## γ-Nb4N3 [I4/mmm]
isotropic Eliashberg theory in r2SCAN results
superconducting temperature by isotropic Eliashberg theory in r2SCAN: 10.5 K
observed: Nb4N3 (tetragonal, I4/mmm): superconducting temperature 7.2 K

## rhombohedral TaCaN2 [R-3m, #166]
isotropic Eliashberg theory in r2SCAN results
superconducting temperature by isotropic Eliashberg theory in r2SCAN: 16.0 K

## MAX-phase V2GeC
isotropic Eliashberg theory in r2SCAN results
superconducting temperature by isotropic Eliashberg theory in r2SCAN: 2.0 K